Computed values

When ordered InAs0.8Sb0.2 in R3m is calculated with SevenNet-0 (machine-learned potential), the G_Hill is 14.13 GPa, the Hill Young's modulus EH is 37.82 GPa, the stiffness matrix element C11 is 55.68 GPa, the stiffness matrix element C12 is 28.61 GPa, the stiffness matrix element C13 is 29.29 GPa and the stiffness matrix element C33 is 65.26 GPa.
We ran PET-MAD-S 1.6 (machine-learned potential) on In2GaB3Al2P8 in Pm and found that its G_Hill is 61.10 GPa, its Hill Young's modulus EH is 151.0 GPa, its maximum zone-centre phonon frequency ω_max of the modelled cell is 650.9 cm-1, its enthalpy of mixing ΔH_mix from the Amm2 end members InGa2AlP4 and InB2AlP4 is 28.21 meV per atom, its νH is 0.236 and its estimated Vickers hardness (empirical correlation) is 9.226 GPa.
When SnGeSeTe in R3m is calculated with LDA, the G_Hill is 30.73 GPa, the Hill Young's modulus EH is 75.32 GPa, the stiffness matrix element C11 is 102.6 GPa, the stiffness matrix element C12 is 23.33 GPa and the stiffness matrix element C13 is 29.63 GPa.
We ran Stillinger-Weber (force field) on ZnHg8S3Te6 in P31m and found that its G_Hill is 17.10 GPa, its Hill Young's modulus EH is 46.13 GPa, its maximum zone-centre phonon frequency ω_max of the modelled cell is 323.3 cm-1, its enthalpy of mixing ΔH_mix from the P3m1 end members Hg3STe2 and Zn3STe2 is 3.391 meV per atom, its νH is 0.349 and its longitudinal sound speed in the polycrystalline material is 3.073 km/s.
We ran rev-vdW-DF2 on PdSeS in Pca21 (remark: doubtful) and found that its G_Hill is 22.89 GPa, its Hill Young's modulus EH is 58.98 GPa and its νH is 0.288.
When ordered Hf0.5Zr0.5O2 in I-4m2 is calculated with PBEsol, the G_Hill is 42.34 GPa, the Hill Young's modulus EH is 118.1 GPa, the stiffness matrix element C11 is 346.6 GPa, the stiffness matrix element C12 is 107.0 GPa, the stiffness matrix element C13 is 144.0 GPa and the stiffness matrix element C33 is 222.9 GPa.
When ordered In0.5Ga0.5Se in P-3m1 is calculated with MACE-MPA-0+D3(BJ) (machine-learned potential), the G_Hill is 18.14 GPa, the Hill Young's modulus EH is 46.04 GPa, the stiffness matrix element C11 is 76.96 GPa, the stiffness matrix element C12 is 27.22 GPa, the stiffness matrix element C13 is 11.95 GPa and the stiffness matrix element C33 is 52.49 GPa.
We ran SevenNet-0+D3(BJ) (machine-learned potential) on cadmium chloride in P-3m1 and found that its G_Hill is 8.45 GPa, its Hill Young's modulus EH is 21.92 GPa, its stiffness matrix element C11 is 49.76 GPa, its stiffness matrix element C12 is 18.89 GPa, its stiffness matrix element C13 is 7.41 GPa and its stiffness matrix element C33 is 18.77 GPa.
When Ta2N2SeS in P4mm is calculated with PET-OMat-S (machine-learned potential), the G_Hill is 74.80 GPa, the Hill Young's modulus EH is 197.7 GPa, the enthalpy of mixing ΔH_mix from the P4/nmm end members TaNS and TaNSe is 9.419 meV per atom, the νH is 0.322, the longitudinal sound speed in the polycrystalline material is 5.270 km/s and the aggregate shear-wave velocity VS is 2.704 km/s.
When Sr6AlGaN6 in P-6 is calculated with PBE, the G_Hill is 35.75 GPa, the Hill Young's modulus EH is 89.11 GPa, the maximum zone-centre phonon frequency ω_max of the modelled cell is 659.2 cm-1, the enthalpy of mixing ΔH_mix from the P63/m end members Sr3GaN3 and Sr3AlN3 is 0.241 meV per atom, the νH is 0.246 and the longitudinal sound speed in the polycrystalline material is 4.972 km/s.
We ran PBEsol on MgZnHF3 in Cmcm and found that its G_Hill is 38.15 GPa, its Hill Young's modulus EH is 99.91 GPa, its νH is 0.309, its longitudinal sound speed in the polycrystalline material is 6.037 km/s and its aggregate shear-wave velocity VS is 3.171 km/s.
We ran SevenNet-l3i5 (machine-learned potential) on Fe2Co3Ni3 in P4mm and found that its G_Hill is 71.56 GPa, its Hill Young's modulus EH is 184.6 GPa, its stiffness matrix element C11 is 193.3 GPa, its stiffness matrix element C12 is 132.2 GPa, its stiffness matrix element C13 is 120.0 GPa and its stiffness matrix element C33 is 189.8 GPa.
We ran PET-OMAD-S+D3(BJ) (machine-learned potential) on MgZn2Si3N6 in Cm and found that its G_Hill is 88.95 GPa, its Hill Young's modulus EH is 229.3 GPa, its maximum zone-centre phonon frequency ω_max of the modelled cell is 1029 cm-1 and its enthalpy of mixing ΔH_mix from the R3m end members ZnSiN2 and MgSiN2 is -8.538 meV per atom.
When ScGa3O6 in R3 is calculated with PBEsol, the G_Hill is 78.24 GPa, the Hill Young's modulus EH is 202.8 GPa, the maximum zone-centre phonon frequency ω_max of the modelled cell is 656.6 cm-1, the enthalpy of mixing ΔH_mix from the R-3 end members Sc2O3 and Ga2O3 is 34.13 meV per atom, the νH is 0.296 and the longitudinal sound speed in the polycrystalline material is 6.981 km/s.
When Na2FeCdAs2 in P-4m2 is calculated with SevenNet-0 (machine-learned potential), the G_Hill is 10.29 GPa, the Hill Young's modulus EH is 26.96 GPa, the stiffness matrix element C11 is 41.38 GPa, the stiffness matrix element C12 is 12.76 GPa, the stiffness matrix element C13 is 14.78 GPa and the stiffness matrix element C33 is 46.55 GPa.
When YScN2 in C2/m is calculated with PBEsol, the G_Hill is 138.8 GPa and the Hill Young's modulus EH is 333.9 GPa.
We ran PBE on HfGeN2O in Cc and found that its G_Hill is 32.65 GPa, its Hill Young's modulus EH is 87.45 GPa, its νH is 0.339, its longitudinal sound speed in the polycrystalline material is 4.892 km/s and its aggregate shear-wave velocity VS is 2.412 km/s.
When MgHgZnTe3 in P3m1 is calculated with PET-OMat-S (machine-learned potential), the G_Hill is 14.47 GPa, the Hill Young's modulus EH is 38.34 GPa, the stiffness matrix element C11 is 59.36 GPa, the stiffness matrix element C12 is 27.03 GPa, the stiffness matrix element C13 is 22.96 GPa and the stiffness matrix element C33 is 63.19 GPa.
When zinc-blende Si0.5Ge0.5 is calculated with LDA, the G_Hill is 62.11 GPa, the Hill Young's modulus EH is 150.1 GPa, the stiffness matrix element C11 is 148.2 GPa, the stiffness matrix element C12 is 54.62 GPa, the stiffness matrix element C44 is 75.06 GPa and the νH is 0.208.
When Ag3Cu3Sn2 in Pmm2 is calculated with MACE-MPA-0 (machine-learned potential), the G_Hill is 22.30 GPa and the Hill Young's modulus EH is 61.17 GPa.
When PtPdSi2 in Pmn21 is calculated with PET-OMAD-S (machine-learned potential), the G_Hill is 63.96 GPa and the Hill Young's modulus EH is 170.8 GPa.
We ran PET-OMat-S (machine-learned potential) on TlSbPBr in R3m and found that its G_Hill is 11.21 GPa, its Hill Young's modulus EH is 29.25 GPa, its stiffness matrix element C11 is 49.15 GPa, its stiffness matrix element C12 is 16.97 GPa, its stiffness matrix element C13 is 18.89 GPa and its stiffness matrix element C33 is 26.74 GPa.
When Cd2HgSeTe2 in P3m1 is calculated with PBEsol (remark: doubtful), the G_Hill is 13.28 GPa, the Hill Young's modulus EH is 36.19 GPa, the stiffness matrix element C11 is 64.93 GPa, the stiffness matrix element C12 is 36.84 GPa, the stiffness matrix element C13 is 29.99 GPa and the stiffness matrix element C33 is 70.92 GPa.
We ran SevenNet-l3i5 (machine-learned potential) on Hf6ZrN7 in C2/m and found that its G_Hill is 119.6 GPa, its Hill Young's modulus EH is 311.0 GPa and its νH is 0.300.
We ran PET-MAD-S 1.6 (machine-learned potential) on ordered Ge0.375Sn0.375Si0.25 in Cm and found that its G_Hill is 26.61 GPa, its Hill Young's modulus EH is 68.54 GPa, its maximum zone-centre phonon frequency ω_max of the modelled cell is 366.6 cm-1 and its enthalpy of mixing ΔH_mix from the Cm end members Ge3Si5 and Ge3Sn5 is 47.03 meV per atom.
When Ag2AlF5 in P4/mmm is calculated with RPBE (remark: doubtful: the cell is unstable against strain in DFT), the G_Hill is 7.84 GPa, the Hill Young's modulus EH is 21.95 GPa, the stiffness matrix element C11 is 61.26 GPa, the stiffness matrix element C12 is 8.72 GPa, the stiffness matrix element C13 is 24.59 GPa and the stiffness matrix element C33 is 119.5 GPa.
When Mg6Al3BS12 in Pm is calculated with PET-MAD-S 1.6 (machine-learned potential), the G_Hill is 25.93 GPa, the Hill Young's modulus EH is 66.46 GPa, the maximum zone-centre phonon frequency ω_max of the modelled cell is 810.2 cm-1, the enthalpy of mixing ΔH_mix from the Pnnm end members Mg3B2S6 and Mg3Al2S6 is 3.180 meV per atom, the νH is 0.282 and the longitudinal sound speed in the polycrystalline material is 6.029 km/s.
We ran SevenNet-0 (machine-learned potential) on Fe2Pt3PdNi2 in Cmmm and found that its G_Hill is 63.18 GPa and its Hill Young's modulus EH is 167.5 GPa.
We ran PBE on sodium lanthanum oxide in I41/amd and found that its G_Hill is 36.72 GPa, its Hill Young's modulus EH is 96.06 GPa, its stiffness matrix element C11 is 153.5 GPa, its stiffness matrix element C12 is 84.90 GPa, its stiffness matrix element C13 is 61.85 GPa and its stiffness matrix element C33 is 82.62 GPa.
When TaGaAs in C2 is calculated with MACE-MPA-0 (machine-learned potential), the G_Hill is 82.14 GPa and the Hill Young's modulus EH is 216.8 GPa.
We ran EAM (force field) on Fe3Co3PdPt2Ni3 in Pm and found that its G_Hill is 49.34 GPa, its Hill Young's modulus EH is 135.2 GPa, its maximum zone-centre phonon frequency ω_max of the modelled cell is 292.4 cm-1, its νH is 0.370, its longitudinal sound speed in the polycrystalline material is 4.497 km/s and its aggregate shear-wave velocity VS is 2.040 km/s.
When Sn3S4Se2 in Cm is calculated with PET-OMat-S+D3(BJ) (machine-learned potential), the G_Hill is 20.42 GPa, the Hill Young's modulus EH is 51.77 GPa and the νH is 0.268.